{"compound": "pyrophyllite dehydroxylate (Al2Si4O11)", "method": "r2SCAN+D4", "density [g/cm³]": 2.61, "energy above competing phases [meV/atom]": 52}
{"compound": "La2Ni2I", "space_group": "P2/m", "system": "no spin", "method": "r2SCAN", "density [g/cm³]": 6.53, "cohesive energy [eV/atom]": 4.41, "states at Fermi level [per eV per atom]": 0.64}
{"compound": "KAlF4", "space_group": "P4/mbm", "method": "r2SCAN", "density [g/cm³]": 3.03, "energy above competing phases [meV/atom]": -11}
{"compound": "NaCuMnS2", "space_group": "P21/m", "method": "r2SCAN", "density [g/cm³]": 3.76, "energy above competing phases [meV/atom]": 19, "cohesive energy [eV/atom]": 3.77}
{"compound": "TiPdAl", "space_group": "P-62m", "method": "r2SCAN", "density [g/cm³]": 6.44, "cohesive energy [eV/atom]": 4.80, "states at Fermi level [per eV per atom]": 0.269}
{"compound": "BaCrCl4", "space_group": "I4/mcm", "method": "r2SCAN+U+rVV10", "density [g/cm³]": 3.27, "energy above competing phases [meV/atom]": 40}
{"compound": "Rb2ZrF6", "space_group": "P-3m1", "method": "r2SCAN+rVV10", "density [g/cm³]": 4.18, "energy above competing phases [meV/atom]": 15, "cohesive energy [eV/atom]": 5.15}
{"compound": "NaCr2O4", "space_group": "P21/m", "method": "r2SCAN+U", "density [g/cm³]": 3.89, "energy above competing phases [meV/atom]": 58, "states at Fermi level [per eV per atom]": 0.38}
{"compound": "Cs2Te3", "space_group": "Cmc21", "method": "r2SCAN", "density [g/cm³]": 4.59, "energy above competing phases [meV/atom]": -24}
{"compound": "SrGdH4", "space_group": "P4/mmm", "method": "r2SCAN", "density [g/cm³]": 4.86, "energy above competing phases [meV/atom]": 49, "cohesive energy [eV/atom]": 3.18, "states at Fermi level [per eV per atom]": 0.18}
{"compound": "cubic perovskite RbPbF3", "method": "r2SCAN+rVV10", "density [g/cm³]": 5.35, "energy above competing phases [meV/atom]": 86, "cohesive energy [eV/atom]": 3.97}
{"compound": "CsYCdSe3", "space_group": "Cmcm", "method": "r2SCAN", "density [g/cm³]": 4.93, "energy above competing phases [meV/atom]": -8, "measured": "density 5.114 g/cm³ (orthorhombic, 153 K, calculated from X-ray cell)"}
{"compound": "ScMnCo4", "space_group": "Cmmm", "method": "r2SCAN", "density [g/cm³]": 6.84, "energy above competing phases [meV/atom]": 112, "cohesive energy [eV/atom]": 4.48, "states at Fermi level [per eV per atom]": 0.70}
{"compound": "TiSBr", "space_group": "Pmmn", "method": "r2SCAN+rVV10", "density [g/cm³]": 4.06, "energy above competing phases [meV/atom]": 15, "states at Fermi level [per eV per atom]": 0.33}
{"compound": "Co2NbGe", "space_group": "Fm-3m", "method": "r2SCAN", "density [g/cm³]": 8.99, "energy above competing phases [meV/atom]": 187, "cohesive energy [eV/atom]": 5.14, "states at Fermi level [per eV per atom]": 0.30}
{"compound": "TiV2B6", "space_group": "P6/mmm", "method": "PBE", "density [g/cm³]": 4.91, "energy above competing phases [meV/atom]": 0, "cohesive energy [eV/atom]": 6.80, "states at Fermi level [per eV per atom]": 0.33}
{"compound": "Y12Pd2Cd3", "space_group": "I4/mmm", "method": "r2SCAN", "density [g/cm³]": 5.58, "energy above competing phases [meV/atom]": 43, "cohesive energy [eV/atom]": 3.92, "states at Fermi level [per eV per atom]": 0.73}
{"compound": "RhO(OH)", "space_group": "R3m", "method": "r2SCAN+rVV10", "density [g/cm³]": 6.15, "energy above competing phases [meV/atom]": 63, "cohesive energy [eV/atom]": 4.47}
{"compound": "CsCl-type RbBr", "space_group": "Pm-3m", "method": "r2SCAN+rVV10", "density [g/cm³]": 4.06, "cohesive energy [eV/atom]": 3.14, "measured": "RbBr (Fm-3m): cohesive energy 139.3 kcal/mol; RbBr (phase not stated): density 3.424 g/cm³ (single crystal, 80 K)"}
{"compound": "Ba4Ta2O9", "space_group": "P63/mmc", "method": "r2SCAN", "density [g/cm³]": 6.59, "cohesive energy [eV/atom]": 6.52}
{"compound": "CaZrSe3", "space_group": "Pnma", "method": "r2SCAN", "density [g/cm³]": 4.83, "cohesive energy [eV/atom]": 4.88}
{"compound": "K2Mn3S4", "space_group": "P2/c", "method": "r2SCAN+rVV10", "density [g/cm³]": 3.00, "energy above competing phases [meV/atom]": -50, "cohesive energy [eV/atom]": 4.02, "measured": "K2Mn3S4 (orthorhombic): density 2.83 g/cm³ (single crystal, X-ray)"}
{"compound": "CsPt2Ga2", "space_group": "I4/mmm", "method": "r2SCAN", "density [g/cm³]": 8.25, "cohesive energy [eV/atom]": 3.95, "states at Fermi level [per eV per atom]": 0.48}
{"compound": "K2SbAs3Te2", "space_group": "P21/m", "method": "r2SCAN+rVV10", "density [g/cm³]": 4.26, "energy above competing phases [meV/atom]": 29, "cohesive energy [eV/atom]": 2.87}
{"compound": "LiH2PO4·H2O", "space_group": "P1", "method": "r2SCAN+rVV10", "density [g/cm³]": 2.10, "energy above competing phases [meV/atom]": 35, "cohesive energy [eV/atom]": 4.31}
{"compound": "KNaPdC2", "space_group": "P-3m1", "method": "r2SCAN+rVV10", "density [g/cm³]": 3.05, "energy above competing phases [meV/atom]": 82, "cohesive energy [eV/atom]": 4.36}
{"compound": "K2TeO4", "space_group": "Fd-3m", "method": "r2SCAN", "density [g/cm³]": 3.58, "energy above competing phases [meV/atom]": 68, "cohesive energy [eV/atom]": 3.68}
{"compound": "Y3Co2Si3", "space_group": "Cmcm", "method": "r2SCAN", "density [g/cm³]": 5.33, "energy above competing phases [meV/atom]": 22, "cohesive energy [eV/atom]": 5.21, "states at Fermi level [per eV per atom]": 0.32}
{"compound": "Co2V3O10", "space_group": "C2", "method": "r2SCAN", "density [g/cm³]": 5.15, "cohesive energy [eV/atom]": 5.52}
{"compound": "AgCuF4", "space_group": "P21/c", "method": "r2SCAN+rVV10", "density [g/cm³]": 5.80, "energy above competing phases [meV/atom]": -1, "cohesive energy [eV/atom]": 3.42, "states at Fermi level [per eV per atom]": 0.23}
{"compound": "La2CrO5", "space_group": "Pnma", "method": "r2SCAN+U", "density [g/cm³]": 5.62}
{"compound": "CrAsO4", "space_group": "P21/c", "method": "r2SCAN", "density [g/cm³]": 5.55, "energy above competing phases [meV/atom]": -36, "cohesive energy [eV/atom]": 4.75}